{"compound": "the aqueous oxidation of the Si-Ge bond of SiH(OH)2-GeH3 (a cluster model of SiGe) by ClO⁻", "system": "3 further explicit waters, etchant at 1 mol/L, multistep oxidation", "method": "LC-ωPBE-D3(BJ)/SMD//B3LYP-D4", "remark": "this method missed its lab check; the change with temperature is unreliable; only the oxidant's O transfer was searched, and its Cl transfer may be much faster; ωB97M-V's barriers for Ge and SiGe are far above those from measured etch rates", "base-10 logarithm of the per-bond Eyring rate in s⁻¹ at 80 °C and an etchant concentration of 1 mol L⁻¹": 3.1}
{"compound": "the aqueous cleavage of the Si-O bond of Si(CH3)(OH)2-OSiH3 (a cluster model of a low-k organosilicate) by HF", "system": "no further explicit waters, etchant at 1 mol/L, associative path", "method": "PBE0-D3(BJ)/SMD//B3LYP-D4", "remark": "this method missed its lab check; the change with temperature is unreliable", "base-10 logarithm of the per-bond Eyring rate in s⁻¹ at 80 °C and an etchant concentration of 1 mol L⁻¹": -2.8}
{"compound": "aqueous cleavage of the Si-Ge bond of SiH-Ge at a corner of a ten-atom cage cut from silicon and capped with H, as on a (111) face, with Si elsewhere (a cluster model of SiGe) by F⁻", "system": "3 further explicit waters, etchant at 1 mol/L, associative path", "method": "PBE0-D3(BJ)/SMD//B3LYP-D4", "remark": "this method missed its lab check; the change with temperature is unreliable; ωB97M-V's barriers for Ge and SiGe are far above those from measured etch rates", "base-10 logarithm of the per-bond Eyring rate in s⁻¹ at 80 °C and an etchant concentration of 1 mol L⁻¹": -4.5}
{"compound": "hydrolysis of the Si–N bond in the SiBN cluster model SiF₃-NHBH₂ by H2O in aqueous solution", "system": "3 further explicit waters, in pure water, associative path", "method": "ωB97M-V/C-PCM//B3LYP-D4", "remark": "this method missed its lab check; the change with temperature is unreliable; ωB97M-V's Si-N barriers are far below those from measured etch rates", "base-10 logarithm of the per-bond Eyring rate (s⁻¹) in neat water at 80 °C": 2.6, "base-10 logarithm of the per-bond Eyring rate (s⁻¹) in neat water at 160 °C": 3.0}
{"compound": "hydrolysis of the Si–Ge bond in the SiGe cluster model SiH₂(GeH₃)-GeH₃ by H2O in aqueous solution", "system": "6 further explicit waters, in pure water, associative path", "method": "r²SCAN-D4/SMD//B3LYP-D4", "remark": "this method missed its lab check; the change with temperature is unreliable; ωB97M-V's barriers for Ge and SiGe are far above those from measured etch rates", "base-10 logarithm of the per-bond Eyring rate (s⁻¹) in neat water at 80 °C": -3.0, "base-10 logarithm of the per-bond Eyring rate (s⁻¹) in neat water at 160 °C": -1.7}
{"compound": "the aqueous cleavage of the Mo-N bond of MoO2(OH)-NHMoO2OH (a cluster model of the oxidised surface of a nitride of Mo) by HF2⁻", "system": "3 further explicit waters, etchant at 1 mol/L, a path on which the metal first binds the new group", "method": "r²SCAN-D4/SMD//B3LYP-D4", "remark": "this method missed its lab check; the change with temperature is unreliable; another path, with a much lower barrier, may be taken instead; the metal has fewer neighbors than in many solids, so may react far more easily than its film; the metal may hold too few waters; ωB97M-V's barriers on metals are below measured ones; forms with a further bridge, which can be much lower, were left out", "base-10 logarithm of the per-bond Eyring rate in s⁻¹ at 80 °C and an etchant concentration of 1 mol L⁻¹": 9.3}
{"compound": "Si-Si bond oxidation by CH3CO3H with HF in aqueous solution, SiH(SiH₃)F-SiH₃ cluster model of silicon", "system": "3 further explicit waters, etchant at 1 mol/L, its parts already together, multistep oxidation", "method": "LC-ωPBE-D3(BJ)/SMD//B3LYP-D4", "remark": "this method missed its lab check; the change with temperature is unreliable", "log10 of the per-bond transition state theory rate in s⁻¹ at 80 °C with 1 M preformed etchant complex": -2.9}
{"compound": "aqueous cleavage of the Si-N bond of Si(OSi(OH)3)(OH)2-NHSiH3 (a cluster model of nitride with silica on it) by OH⁻ with N(CH3)4⁺", "system": "3 further explicit waters, etchant at 1 mol/L, its parts already together, associative path", "method": "ωB97M-V/C-PCM//B3LYP-D4", "remark": "this method missed its lab check; the change with temperature is unreliable; ωB97M-V's Si-N barriers are far below those from measured etch rates", "log10 of the per-bond transition state theory rate in s⁻¹ at 80 °C with 1 M preformed etchant complex": 4.6}
{"compound": "aqueous cleavage of the Si-Si bond of SiF-Si at a corner of a ten-atom cage cut from silicon and capped with H, as on a (111) face (a cluster model of silicon) by F⁻ with NH4⁺", "system": "3 further explicit waters, etchant at 1 mol/L, its parts already together, associative path", "method": "PBE0-D3(BJ)/SMD//B3LYP-D4", "remark": "this method missed its lab check; the change with temperature is unreliable; B3LYP-D4 and ωB97M-V disagree, so the saddle may be misplaced", "log10 of the per-bond transition state theory rate in s⁻¹ at 80 °C with 1 M preformed etchant complex": -2.6}
{"compound": "peracetic-acid-mediated oxidation of the Si-Si bond of Si(OH)₃-Si(GeH₃)₃ (cluster model for SiGe) in water", "system": "3 further explicit waters, etchant at 1 mol/L, multistep oxidation", "method": "ωB97M-V/C-PCM//B3LYP-D4", "remark": "this method missed its lab check; the change with temperature is unreliable", "base-10 logarithm of the per-bond Eyring rate in s⁻¹ at 80 °C and an etchant concentration of 1 mol L⁻¹": -1.8}
{"compound": "acidic Ge–O hydrolysis (cluster: Ge(OH)₃-OGe(OH)₃, model for: GeO₂, etchant: aq. H₃O⁺)", "system": "2 further explicit waters, etchant at 1 mol/L, associative path", "method": "LC-ωPBE-D3(BJ)/SMD//B3LYP-D4", "remark": "this method missed its lab check; the change with temperature is unreliable; probably too high, as the hydronium must stay beside the bond", "base-10 logarithm of the per-bond Eyring rate in s⁻¹ at 80 °C and an etchant concentration of 1 mol L⁻¹": 4.2, "base-10 logarithm of the per-bond Eyring rate in s⁻¹ at 160 °C and an etchant concentration of 1 mol L⁻¹": 4.1}
{"compound": "the aqueous cleavage of the Si-O bond of Si(OH)3-OCH3 (a cluster model of deposited SiO2) by water (helped by H3PO4)", "system": "3 further explicit waters, etchant at 1 mol/L, associative path", "method": "r²SCAN-D4/SMD//B3LYP-D4", "remark": "this method missed its lab check; the change with temperature is unreliable", "base-10 logarithm of the per-bond Eyring rate in s⁻¹ at 80 °C and an etchant concentration of 1 mol L⁻¹": 2.6, "base-10 logarithm of the per-bond Eyring rate in s⁻¹ at 160 °C and an etchant concentration of 1 mol L⁻¹": 2.4}
{"compound": "the aqueous oxidation of the Si-Si bond of SiHF2-SiH3 (a cluster model of silicon) by ClO⁻", "system": "3 further explicit waters, etchant at 1 mol/L, multistep oxidation", "method": "LC-ωPBE-D3(BJ)/SMD//B3LYP-D4", "remark": "this method missed its lab check; the change with temperature is unreliable; another path, with a much lower barrier, may be taken instead; a deeper minimum may come first, from which it would be higher; rough, as its top isn't a saddle; only the oxidant's O transfer was searched, and its Cl transfer may be much faster", "base-10 logarithm of the per-bond Eyring rate in s⁻¹ at 80 °C and an etchant concentration of 1 mol L⁻¹": 5.6}
{"compound": "Ge–Si bond oxidation in Ge(SiH₃)₂(OH)-SiH₃ (SiGe model cluster) by aqueous ClO⁻", "system": "3 further explicit waters, etchant at 1 mol/L, multistep oxidation", "method": "PBE0-D3(BJ)/SMD//B3LYP-D4", "remark": "this method missed its lab check; the change with temperature is unreliable; only the oxidant's O transfer was searched, and its Cl transfer may be much faster; ωB97M-V's barriers for Ge and SiGe are far above those from measured etch rates", "base-10 logarithm of the per-bond Eyring rate in s⁻¹ at 80 °C and an etchant concentration of 1 mol L⁻¹": 5.3}
{"compound": "HF attack on a GaCl₂(H₂O)-NHGa(OH)₂(H₂O) cluster representing GaN with Ga–N bond rupture in aqueous medium", "system": "3 further explicit waters, etchant at 1 mol/L, a path on which the metal first binds the new group", "method": "r²SCAN-D4/SMD//B3LYP-D4", "remark": "this method missed its lab check; the change with temperature is unreliable; the metal has fewer neighbors than in many solids, so may react far more easily than its film; the metal may hold too few waters; ωB97M-V's barriers on metals are below measured ones; forms with a further bridge, which can be much lower, were left out", "base-10 logarithm of the per-bond Eyring rate in s⁻¹ at 80 °C and an etchant concentration of 1 mol L⁻¹": 4.1}
{"compound": "OH⁻ attack on a Si(OH)₃-Ge(GeH₃)₃ cluster representing SiGe with Si–Ge bond rupture in aqueous medium", "system": "3 further explicit waters, etchant at 1 mol/L, associative path", "method": "ωB97M-V/C-PCM//B3LYP-D4", "remark": "this method missed its lab check; the change with temperature is unreliable; ωB97M-V's barriers for Ge and SiGe are far above those from measured etch rates", "base-10 logarithm of the per-bond Eyring rate in s⁻¹ at 80 °C and an etchant concentration of 1 mol L⁻¹": 5.5}
{"compound": "the aqueous cleavage of the Ge-Ge bond of GeH(GeH3)(OH)-GeH3 (a cluster model of germanium) by F⁻ with NH4⁺", "system": "3 further explicit waters, etchant at 1 mol/L, its parts already together, direct path with no adduct", "method": "PBE0-D3(BJ)/SMD//B3LYP-D4", "remark": "this method missed its lab check; the change with temperature is unreliable; ωB97M-V's barriers for Ge and SiGe are far above those from measured etch rates", "log10 of the per-bond transition state theory rate in s⁻¹ at 80 °C with 1 M preformed etchant complex": -7.7}
{"compound": "aqueous oxidation of the Si-H bond of SiH3-H by peracetic acid with HF", "system": "3 further explicit waters, etchant at 1 mol/L, its parts already together, one-step oxidation", "method": "ωB97M-V/C-PCM//B3LYP-D4", "remark": "this method missed its lab check; the change with temperature is unreliable", "log10 of the per-bond transition state theory rate in s⁻¹ at 80 °C with 1 M preformed etchant complex": -10.7}
{"compound": "H₃PO₄ attack on an AlCl₂(H₂O)-NH₂ cluster representing AlN with Al–N bond rupture in aqueous medium", "system": "3 further explicit waters, etchant at 1 mol/L, a path on which the metal first binds the new group", "method": "LC-ωPBE-D3(BJ)/SMD//B3LYP-D4", "remark": "this method missed its lab check; the change with temperature is unreliable; the metal has fewer neighbors than in many solids, so may react far more easily than its film; the metal may hold too few waters; ωB97M-V's barriers on metals are below measured ones", "base-10 logarithm of the per-bond Eyring rate in s⁻¹ at 80 °C and an etchant concentration of 1 mol L⁻¹": 3.0, "base-10 logarithm of the per-bond Eyring rate in s⁻¹ at 160 °C and an etchant concentration of 1 mol L⁻¹": 4.9}
{"compound": "the aqueous cleavage of the Si-O bond of SiH(GeH3)2-OH (a cluster model of SiGe) by HF", "system": "3 further explicit waters, etchant at 1 mol/L, associative path", "method": "ωB97M-V/C-PCM//B3LYP-D4", "remark": "this method missed its lab check; the change with temperature is unreliable", "base-10 logarithm of the per-bond Eyring rate in s⁻¹ at 80 °C and an etchant concentration of 1 mol L⁻¹": 1.4}
{"compound": "HF₂⁻ attack on a TaO(OH)₂-OTaO(OH)₂ cluster representing Ta₂O₅ with Ta–O bond rupture in aqueous medium", "system": "4 further explicit waters, etchant at 1 mol/L, a path on which the metal first binds the new group", "method": "r²SCAN-D4/SMD//B3LYP-D4", "remark": "this method missed its lab check; the change with temperature is unreliable; the metal has fewer neighbors than in many solids, so may react far more easily than its film; the metal may hold too few waters; ωB97M-V's barriers on metals are below measured ones; forms with a further bridge, which can be much lower, were left out", "base-10 logarithm of the per-bond Eyring rate in s⁻¹ at 80 °C and an etchant concentration of 1 mol L⁻¹": 4.9}
{"compound": "HO₂⁻ cleavage of the Si–N bond in Si(NH₂)₂(OH)–NH₂ (Si3N4 cluster model) in aqueous solution, without O–O bond scission", "system": "3 further explicit waters, etchant at 1 mol/L, associative path", "method": "ωB97M-V/C-PCM//B3LYP-D4", "remark": "this method missed its lab check; the change with temperature is unreliable; ωB97M-V's Si-N barriers are far below those from measured etch rates", "base-10 logarithm of the per-bond Eyring rate in s⁻¹ at 80 °C and an etchant concentration of 1 mol L⁻¹": 5.4}
{"compound": "the aqueous cleavage of the Si-C bond of Si(OH)2-CH2 in the ring Si(OH)2CH2(SiH2CH2) (a cluster model of SiC or SiCO) by OH⁻", "system": "3 further explicit waters, etchant at 1 mol/L, associative path", "method": "PBE0-D3(BJ)/SMD//B3LYP-D4", "remark": "this method missed its lab check; the change with temperature is unreliable", "base-10 logarithm of the per-bond Eyring rate in s⁻¹ at 80 °C and an etchant concentration of 1 mol L⁻¹": 3.8}
{"compound": "the aqueous oxidation of the Si-Si bond of SiF3-SiH(SiH3)2 (a cluster model of silicon) by peracetic acid", "system": "3 further explicit waters, etchant at 1 mol/L, multistep oxidation", "method": "LC-ωPBE-D3(BJ)/SMD//B3LYP-D4", "remark": "this method missed its lab check; the change with temperature is unreliable", "base-10 logarithm of the per-bond Eyring rate in s⁻¹ at 80 °C and an etchant concentration of 1 mol L⁻¹": 1.5}